[HSE06-D3(BJ)//r²SCAN+rVV10 with a ωB97M-V cluster correction] silicon (100)-(2×1) with a single fluorine on each dimer atom, etch step (*Si)2GeF2 → the surface without it + GeF2(g) (GeF2 leaving; once the site has reacted with 1 F2; Ge in place of the reacting Si atom), 1.18 nm² cell (remark: r2SCAN+rVV10 missed its lab check on barriers): activation barrier = 2.24 eV, reverse barrier (from the adsorbed products) = 0.35 eV, overall barrier (largest rise from any state to a later one, desorption included) = 2.31 eV
[HSE06 hybrid DFT] 4H-carborundum, Cl replacing C complexed with O at an interstitial site, 4H polytype, charge 0, spin 1/2, on the quasi-cubic site of C, about Cs symmetry, nucleus: Cl with 2 Si at 2.10 to 2.21 Å and 1 O at 2.29 Å, part of the defect, 2.21 Å from the atom with the most spin: quadrupole coupling eQVzz/h of ³⁵Cl = -28.6 MHz, field-gradient asymmetry η = 0.14, net spin on the atom (in its Voronoi cell) = 0.020 electrons, net s spin on the atom (in its PAW sphere) = 0.008 electrons, net p spin on the atom (in its PAW sphere) = 0.002 electrons, net d spin on the atom (in its PAW sphere) = 0.005 electrons
[ωB97M-V//PBE0-D3(BJ)] gas-phase reaction SiHCl3 + H2O → SiHCl2(OH) + HCl (remark: not checked against measurements; the barrier from the reactants' complex may be much higher): activation enthalpy at 298 K (one step, from separated reactants) = 69.9 kJ/mol, Gibbs energy of activation at 298 K and 1 bar (one step, from separated reactants) = 113 kJ/mol, Gibbs energy of activation at 500 K and 1 bar (one step, from separated reactants) = 143 kJ/mol, Gibbs energy of activation at 700 K and 1 bar (one step, from separated reactants) = 173 kJ/mol
[PBEsol on HSE06 geometries] Si3N4/GaN stack with interfaces on the polar GaN faces, N vacancy (charge +1; 5.5 Å into the amorphous Si3N4 from the interface at the Ga face (0001) of GaN; nearest its centre are Si at 1.3 Å, Si at 1.8 Å and N at 2.5 Å) in a stack (remark: atoms' shifts narrowly missed their lab check; one small model of the interface): initial-state N 1s binding-energy shift caused by the defect (one atom 2.7 Å from the defect's centre) = 0.32 eV, initial-state N 1s binding-energy shift caused by the defect (one atom 2.8 Å from the defect's centre, the lower in value of 2 sorts there) = 0.15 eV, initial-state N 1s binding-energy shift caused by the defect (mean over 2 atoms 2.8 Å from the defect's centre, the higher in value of 2 sorts there) = 0.51 eV, initial-state Si 2p binding-energy shift caused by the defect (one atom 2.9 Å from the defect's centre) = 0.70 eV, initial-state N 1s binding-energy shift caused by the defect (mean over 2 atoms 3.0 Å from the defect's centre) = 0.24 eV, initial-state N 1s binding-energy shift caused by the defect (one atom 3.2 Å from the defect's centre) = 0.42 eV
[transition-state theory on rev-vdW-DF2//r²SCAN+rVV10] bare ruthenium(0001), reaction Ru(tmm)(CO)3 → Ru(tmm)(CO)2* + CO* (Ru(tmm)(CO)3 = tricarbonyl(trimethylenemethane)ruthenium) at a full inhibitor layer of iodoethane (bound by EtI → C2H4* + I* + ½ H2; 2.5 per nm²), less one molecule per cell,, 1.57 nm² cell, gas at 10 Pa (remark: not checked against measurements; from a constrained structure, not a true saddle; the inhibitors move aside, over an unknown barrier; with estimated vibrations): Arrhenius activation energy of the reaction from the adsorbed state (250 °C) = 0.41 eV, log10 of the rate constant of the reaction from the adsorbed state in s⁻¹ (250 °C) = 9.1, log10 of the reverse rate constant in s⁻¹ (250 °C) = 11.1, log10 of the forward rate per site in s⁻¹, ignoring the reverse reaction (250 °C) = 4.2
[B3LYP-D4/C-PCM] first transition state (TS1) of aqueous Si–N bond cleavage by H2O, assisted by HF, in the Si(NH2)2F-NHSiH3 cluster model of silicon nitride, 3 further explicit waters, etchant at 1 mol/L, associative path; at this point: Si-O forms: Si-N distance (bond to the leaving group) = 1.693 Å, magnitude of the imaginary frequency = 92 cm-1, Si-O distance (forming bond) = 2.450 Å, angle between the forming bond and the bond to the leaving group = 82 degrees
[RPBE//rev-vdW-DF2] reaction HI* + O* → OH* + I* on Si-terminated NbSi2(10-12) (remark: not checked against measurements; the surface itself rearranges): reaction energy (each species adsorbed separately) = -1.15 eV
[r²SCAN+rVV10] a-Al2O3 with an OH site density of 7.2 sites/nm², reaction O-H* + SiMe2(tBu)(NMe2) → O-SiMe2(tBu)* + HNMe2 (SiMe2(tBu)(NMe2) = (tert-butyl)(dimethylamino)dimethylsilane), 1.11 nm² cell (remark: not checked against measurements; one patch of a glass that a learned potential made; the slab has a lower form): reaction energy (from the separated reactants to the adsorbed products) = -1.44 eV, reaction energy (from the separated reactants to the separated products) = -1.02 eV, desorption energy of the gaseous product = 0.42 eV